Simulation summary

1. a-In–Ga–Zn–O with cation ratio In:Ga:Zn = 3:1:2, O atom (bonded to 2 In, 1 Ga and 1 Zn; to 1 In, 1 Ga and 1 Zn without the defect; 2.90 Å from the defect) at interstitial H (charge +1; as a hydroxyl; nearest metals In at 2.5 Å, Zn at 2.5 Å, Zn at 2.5 Å, Ga at 2.7 Å and Ga at 3.0 Å): HSE06 on r2SCAN geometries (remark: such values missed their lab check; a learned potential made the glass) quadrupole coupling C_Q of ¹⁷O 2.89 MHz
2. hydroxylated m-ZrO2(-111), bridging OH coverage 4.5 nm⁻², HfCl4 adsorbed on a full inhibitor layer of ethanol (bound by EtOH + OH* → C2H5O* + H2O; 4.5 per nm²), 1.33 nm² surface unit cell: ωB97M-V//r2SCAN+rVV10 (remark: not checked against measurements) molecular adsorption energy (negative if bound) -0.52 eV
3. hydroxylated monoclinic HfO2(-111), with 2.3 terminal OH and 2.3 bridging OH per nm², band of the torsion of OH bonded to Hf (mixed with the motion of the slab's own bonds; one mode per cell) at the reacting site before the step O-H* + WF6 → O-WF5* + HF, 1.3 nm² cell: r2SCAN+rVV10 (remark: not checked against measurements; less sure, as it couples to atoms that were held) infrared intensity (per cell, field normal to the surface) 21 km/mol
4. Cu2O(100) with 5.6 bridging OH per nm² (a model of copper's native oxide), H2O adsorbed on a full inhibitor layer of butanethiol (bound by BuSH + OH* → C4H9S* + H2O; 5.6 per nm²), 1.43 nm² cell, gas at 10 Pa: transition-state theory on optB88-vdW//r2SCAN+rVV10 (remark: r2SCAN+rVV10 missed its lab check on layers' densities and losses) log10 of the equilibrium fractional coverage by the intact molecule, ignoring reactions (250 °C) -7.9
5. splitting of chemisorbed SiBr2Cl2 into adsorbed SiBrCl2 and a bromine adatom on Si-terminated NbSi2(10-12): harmonic transition-state theory on optB88-vdW//rev-vdW-DF2 (remark: the same calculation in rev-vdW-DF2 missed its lab check on barriers) log10 of the forward rate constant in s⁻¹ (200 °C) 8.9, log10 of the forward rate constant in s⁻¹ (300 °C) 9.5, log10 of the forward rate constant in s⁻¹ (400 °C) 10.0, log10 of the backward rate constant in s⁻¹ (300 °C, per site at unit coverages) -2.3, log10 of the reaction probability per collision from the gas (300 °C) -2.7
6. melt-quenched amorphous InGaZnO4 (quench rate 3 K/ps), O atom (bonded to 1 Ga and 2 Zn; to 1 In, 1 Ga and 2 Zn without the defect; 3.22 Å from the defect) at interstitial H (charge -1; as a hydroxyl; nearest metals Ga at 2.3 Å, Zn at 2.5 Å, Zn at 2.6 Å, In at 3.0 Å and Zn at 3.1 Å): LAK on r2SCAN geometries (remark: such values missed their lab check; a learned potential made the glass; it may ionize in a larger cell; metals trap two of the electrons, and in HSE06 such forms are almost never as stable as charge +1) quadrupole coupling C_Q of ¹⁷O 3.95 MHz
7. intermediate in the aqueous cleavage of the Si-C bond of Si(OH)F2-CH2SiH3 (a cluster model of SiC or SiCO) by water, 3 further explicit waters, in pure water, associative path; at this point: adduct: ωB97M-V/SMD//B3LYP-D4 Si-C Wiberg bond order (bond to the leaving group) 0.77, intrinsic atomic orbital charge on the central Si 1.88 e, intrinsic atomic orbital charge on the leaving C -1.13 e
8. diamond cubic Si (space group Fd-3m), Ge on Si's site next to Zn on Si's site, charge 0, spin 1, about Cs symmetry, nucleus: Zn with 3 Si at 2.33 to 2.44 Å and 1 Ge at 2.50 Å, part of the defect, 2.5 Å from the atom with the most spin: DFT-HSE06 (remark: the ground state is unsure) quadrupole coupling eQVzz/h of ⁶⁷Zn -33.3 MHz, field-gradient asymmetry η 0.23, net spin on the atom (in its Voronoi cell) 0.246 electrons, net s spin on the atom (in its PAW sphere) -0.005 electrons, net p spin on the atom (in its PAW sphere) 0.114 electrons, net d spin on the atom (in its PAW sphere) 0.017 electrons
9. amorphous SiO2 surface with an OH density of 4.1 nm⁻², tricarbonyl(2,3-dimethylbutadiene)ruthenium adsorbed on a full inhibitor layer of bis(dimethylamino)dimethylsilane (bound by SiMe2(NMe2)2 + H* → SiC4H12N* + C2H7N; 2.1 per nm²), less one molecule per cell,, supercell area 1.45 nm², p_gas = 10 Pa: transition-state theory on HSE06-D3(BJ)//r2SCAN+rVV10 (remark: not checked against measurements; one patch of a glass that a learned potential made; the reference layer relaxed to a lower form; the slab has a lower form; with estimated vibrations) log10 of the equilibrium fractional coverage by the intact molecule, ignoring reactions (250 °C) -8.5
10. *MoO(OH)Cl2 → *MoO2Cl2 + *H over Mo(111): optB88-vdW//rev-vdW-DF2 (remark: the same calculation in rev-vdW-DF2 missed its lab check) activation barrier from the adsorbed reactant 0.92 eV
11. SiO2 on Si(001) under 1.5% biaxial tension, Si atom (bonded to 1 H at 1.49 Å and 4 O at 1.69 to 1.75 Å; bonded to the added H; 4.3 Å into the amorphous SiO2 from the interface) at interstitial H (charge -1; 5.3 Å into the amorphous SiO2 from the interface) in a stack: DFT-HSE06 (remark: one small model of the interface) intrinsic-atomic-orbital (IAO) charge of Si (ground state) 1.55 e
12. gaseous HfCp(OMe), name: (cyclopentadienyl)(methoxo)hafnium: ωB97X-D3(BJ) Hirshfeld charge on the Hf atom 0.33 e, Hirshfeld charge on the cyclopentadienyl ligand -0.11 e, Hirshfeld charge on the methoxo ligand -0.22 e
13. a free-standing (-111) film of 5 cation layers cut from monoclinic (P21/c) Hf0.5Zr0.5O2, Hf and Zr in alternate planes, with 3 H2O taken up on each face per 44 Å² cell: r2SCAN+rVV10 (remark: not checked against measurements) spacing between cation layers 1 and 2 (counted from the surface, mean of both faces) 3.143 Å, spacing between cation layers 2 and 3 (counted from the surface, mean of both faces) 3.154 Å
14. lanthanum-doped Hf0.5Zr0.5O2 in the polar Pca2_1 phase, La on 6.25% of cation sites with compensating V_O on 1.56% of O sites, (111) film, εxx = εyy = +2%, single SQS cell (Hf15Zr15La2O63): DFT-r2SCAN (remark: not checked against measurements) mean static permittivity (at fixed strain) 29.0, static permittivity normal to the film (at fixed strain) 27.0, mean optical permittivity 4.82, static permittivity along the long axis a (at fixed strain) 23.0, static permittivity along b (at fixed strain) 29.7, static permittivity along the polar axis c (at fixed strain) 34.2
15. O dangling bond (backed by three Hf) with added H near the interface of amorphous HfO2 on monolayer MoS2, z = 2.0 Å into amorphous HfO2, with z = 0 at interface 1: r2SCAN+rVV10 (remark: one site in one model; the carrier is trapped on other atoms nearby; a lower structure may be missing; not checked against measurements) binding energy (positive if bound) relative to interstitial H 5.4 Å into the amorphous HfO2 (Fermi level at the VBM of monolayer MoS2) 0.03 eV
16. surface reaction CH3NCH2* + O* ⟶ CH3NCH* + OH* on the W(110) slab: rev-vdW-DF2 C-H distance in the transition state (breaking bond) 1.56 Å, H-O distance in the transition state (forming bond) 1.22 Å, magnitude of the transition state's imaginary frequency (rigid slab) 1364 cm-1, net Bader charge on the adsorbate in the transition state -1.83 e, zero-point correction to the forward barrier -0.10 eV
17. gas-phase dissociation 1,4-C6H4(NH2)2 → C6H7N2 (SMILES [NH]c1ccc(N)cc1) + H, parent molecule: 1,4-diaminobenzene: r2SCAN-D4//ωB97X-D3(BJ) (remark: not checked against measurements) bond dissociation energy at 0 K 3.44 eV
18. product complex of the gas-phase ligand exchange Al(CH3)2Cl + AlCl3 → Al(CH3)Cl2 + Al(CH3)Cl2, 2S+1 = 1: ωB97X-D3(BJ) Al-C distance (bond that the reaction breaks) 4.24 Å, Al-C Mayer bond order (bond that the reaction breaks) 0.00, Al-Cl distance (bond that the reaction breaks) 2.28 Å, Al-Cl Mayer bond order (bond that the reaction breaks) 0.66, Al-Cl distance (bond that the reaction forms) 2.28 Å, Al-Cl Mayer bond order (bond that the reaction forms) 0.67
19. isolated system of one neutral calcium atom and one neutral hafnium atom, lowest-energy state found, with respect to the isolated atoms: scalar-relativistic Hartree-Fock (remark: not checked against measurements; lacks spin-orbit coupling, which matters here) interaction energy (1.6 Å apart) 16.44 eV, interaction energy (1.8 Å apart) 8.683 eV, interaction energy (2 Å apart) 4.981 eV, interaction energy (2.2 Å apart) 2.937 eV, interaction energy (2.4 Å apart) 1.627 eV, interaction energy (2.6 Å apart) 0.800 eV
20. the reaction CpH* → (Cp)* + H* on Ir(211): harmonic transition-state theory on r2SCAN+rVV10//rev-vdW-DF2 (remark: the same calculation in rev-vdW-DF2 missed its lab check on barriers) log10 of the forward rate constant in s⁻¹ (200 °C) 6.7, log10 of the forward rate constant in s⁻¹ (300 °C) 7.8, log10 of the forward rate constant in s⁻¹ (400 °C) 8.5, log10 of the backward rate constant in s⁻¹ (300 °C, per site at unit coverages) 3.4, log10 of the reaction probability per collision from the gas (300 °C) 0.0
21. t-phase (P42/nmc) Hf0.5Zr0.5O2 with an uncompensated O-vacancy concentration of 3.12% of O sites, epitaxial constraint: polar phase (111), biaxial strain +2%, orientation of lowest energy for this phase, 1 SQS, Hf16Zr16O62: DFT (LDA) (remark: the same calculation in r2SCAN+rVV10 missed its lab check; the tetragonal cell is distorted, and is tetragonal only on average) mean static permittivity (at fixed strain) 34.3, static permittivity normal to the film (at fixed strain, with its fourfold axis at about 55° to the film's normal) 36.0, lowest principal static permittivity (at fixed strain) 20.2, middle principal static permittivity (at fixed strain) 37.4, highest principal static permittivity (at fixed strain) 45.3
22. gaseous AlMe2(OAc)⁺, doublet, cation of: (acetato)dimethylaluminium: ωB97X-D3(BJ) shortest Al-C distance (center to ligand) 1.925 Å, longest Al-C distance (center to ligand) 2.210 Å, Al-O distance (center to ligand) 1.841 Å, C-Al-C angle 101 degrees, smallest C-Al-O angle 106 degrees, largest C-Al-O angle 134 degrees
23. gallium mononitride, Ge-on-N substitution, ground-state structure at each charge state q: DFT-r2SCAN (remark: not checked against measurements) relaxation volume (charge 0) 18.2 Å³, slope of the formation energy with tensile biaxial strain in the (001) plane (charge 0) -290 meV/%, slope of the formation energy with tensile strain under uniaxial stress along [100] (charge 0, minimum over orientations) -142 meV/%, slope of the formation energy with tensile strain under uniaxial stress along [100] (charge 0, maximum over orientations) -76 meV/%
24. polar orthorhombic (Pca21) ZrO2 with Y on 6.25% of the cation sites and compensating vacancies on 1.56% of the O sites, (001) film at -2% biaxial strain, one quasi-random Zr30Y2O63 cell, lowest unconstrained path found for polarization reversal in 32 formula units: DFT-r2SCAN (remark: not checked against measurements) switching barrier 26.3 meV per formula unit
25. gaseous Sn(O)Me, name: methyloxotin: ωB97X-D3(BJ) Sn-O distance 1.933 Å, Sn-C distance 2.180 Å, C-Sn-O angle 95 degrees
26. a-In–Ga–Zn–O with cation ratio In:Ga:Zn = 4:1:1, O atom (bonded to 4 In; 3.17 Å from the defect) at interstitial H (charge -1; as a hydroxyl; nearest metals In at 2.3 Å, Zn at 2.4 Å, In at 2.6 Å, In at 2.7 Å and In at 3.4 Å): DFT-r2SCAN (remark: not checked against measurements; a learned potential made the glass; it may ionize in a larger cell; metals trap two of the electrons, and in HSE06 such forms are almost never as stable as charge +1; includes a lasting rearrangement of the glass; without the cell's charged background, about 0.2 eV higher per unit of positive charge; with the core hole its sign may differ) initial-state O 1s binding-energy shift (relative to its element's mean in the defect-free film) -0.22 eV, initial-state O 1s binding-energy shift (relative to the same atom without the defect) 0.09 eV
27. gaseous SnF4, name: tin tetrafluoride: ωB97M-V//ωB97X-D3(BJ) (remark: not checked against measurements) vertical ionization energy 15.33 eV, adiabatic ionization energy 14.02 eV, vertical electron affinity 1.47 eV, adiabatic electron affinity 2.48 eV, anion vertical detachment energy 3.99 eV
28. Ge(100)-(2×1) with 0.5 ML OH and 0.5 ML H (one of each on every dimer, OH all on one side of the row), band of the torsion of OH bonded to Ge (the higher in wavenumber of 2 such; one mode per cell) at the reacting site after the step O-H* + Hf(NEtMe)4 → O-Hf(NEtMe)3* + HNEtMe, 1.3 nm² supercell: rev-vdW-DF2 (remark: not checked against measurements; the product may have lower forms) infrared intensity (per cell, field normal to the surface) 0.0 km/mol
29. hydroxylated α-Al2O3(0001), with 15.3 bridging OH per nm², F atom (bonded to Zr) of intact adsorbed ZrF4, coverage 0.73 per nm²: HSE06 ΔSCF on r2SCAN+rVV10 geometries (remark: its lab check passed, but had no case like this) core-level F 1s binding energy (from the vacuum level of the adsorbate-free surface, calibrated to one measured line) 687.58 eV
30. 4H-carborundum, Al-on-C substitution, ground-state structure at each charge state q: DFT-HSE06 (remark: the same atoms are lower as another defect; the spin is unsure; not checked against measurements) lowest principal value of the elastic dipole (positive if it expands the crystal) (charge +1, Fermi level at the valence band top) 21.4 eV, middle principal value of the elastic dipole (positive if it expands the crystal) (charge +1, Fermi level at the valence band top) 21.4 eV, highest principal value of the elastic dipole (positive if it expands the crystal) (charge +1, Fermi level at the valence band top) 30.0 eV
31. dangling bond on a silicon atom with two nitrogen and one oxygen nearest neighbors, in the vicinity of the Si2N2O/Si(001) interface, 3.5 Å into the amorphous Si2N2O from interface 1, total charge 0, reaction: Si-H + HF → Si-F + H2: r2SCAN+rVV10 + transition-state theory with a kT/h prefactor (remark: one path at one site in one model; the products have a lower arrangement; not checked against measurements) log10 of the zero-point-corrected reverse rate per second (at 125 °C) -9.7, log10 of the zero-point-corrected reverse rate per second (at 400 °C) -0.2
32. hydrogenated amorphous SiCN with 21 atomic percent hydrogen (simulated as Si46N32C26H28), reaction Si-C + NH3 → Si-NH2 + H-C of one molecule with one Si-C bond, at one 1.92 Å bond picked for a low transition state, with the attacked Si bonded to 1 H, 1 N and 2 C, and the leaving C to 1 H and 3 Si at angles of 97°, 112° and 133° to the bond: r2SCAN+rVV10 (remark: not checked against measurements; the glass is a bond-switching model; this glass's gap and easiest reactions may be those of defects) energy of the molecule beside the bond before it reacts (relative to the free gas and the empty glass) -0.51 eV